When sulfur-site arsenic in Hf1 S2 (I4_1/amd) (on 1 of 16 sublattice sites) is calculated with DFT (PBEsol), the unit-cell edge length a is 7.181 angstrom, the lattice parameter c is 10.28 angstrom, the average bond length at the dopant site (3 nearest neighbors) is 2.682 angstrom and the ΔV/V (per-atom volumes) is -0.473 %.
We ran HSE06 hybrid DFT on Cr1 Rh2 Te4(110) (C2/m) (7.5-Å-thick slab) and found that its N(E) within ~0.2 eV of EF is 0.135 states/eV per atom, its degree of spin polarisation around EF is 57.43 % and its largest on-site spin moment is 3.626 Bohr magnetons.
When Ba1 Sb2 Zn2(11-20) (P-3m1) (9.1-Å-thick slab) is calculated with rMS-RPBEl, the E_vac − E_CBM is 2.6 eV.
When manganese-site cadmium (site 2 of 2) in Ca1 Mn2 O6 Sn1 (R3) (on 1 of 8 sublattice sites) is calculated with r2SCAN meta-GGA, the calculated largest energy gap near the Fermi level is 0.618 eV and the calculated HOMO-LUMO energy gap ΔEHL is 0.618 eV.
We ran HSE06 hybrid DFT on Fe5 Ni2 Pd2 Pt1 (P4mm) and found that its N(E) within ~0.4 eV of EF is 0.431 states/eV per atom, its degree of spin polarisation around EF is -50.66 % and its largest on-site spin moment is 3.511 Bohr magnetons.
We ran DFT (PBEsol) on titanium-site niobium in Al16 Pt7 Ti6 (Fm-3m) (on 1 of 6 sublattice sites) and found that its substitutional energy is 0.4 eV.
We ran DFT (PBEsol) on oxygen-site fluorine (site 1 of 4) in K2 O2 Pb1 (P-1) (on 1 of 16 sublattice sites) and found that its calculated largest energy gap near the Fermi level is 1.334 eV and its calculated HOMO-LUMO energy gap ΔEHL is 0.357 eV.
We ran rVV10 on a neutral indium monovacancy in In1 Pd1 U1 (P31m) (27-atom simulation cell, with respect to the elemental phases) (remark: doubtful: it includes the strain energy of another functional's geometry) and found that its formation energy is 1.9 eV.
We ran WC on Ag1 In3 Pt2 Y3(10-10) (P-62m) (6.7-Å-thick slab) (remark: doubtful: it includes the strain energy of another functional's geometry) and found that its surface energy σ is 1.5 J m⁻².
We ran HSE06 hybrid DFT on Ag2 Ru1 V1 (P4/nmm) and found that its calculated bandgap is 0.0 eV.
We ran r²SCAN+rVV10 on Cl8 F1 Re3 (P1) (close dopant pair) (remark: doubtful: the reference from which the result counts may be unsound) and found that its pairwise interaction energy ΔE_int (positive = repulsive) is -0.408 eV.
We ran r²SCAN+D4 on a sheet of ordered In0.25Ga0.75Se (Cm) (2 layers thick) and found that its calculated direct gap Eg,dir is 1.839 eV.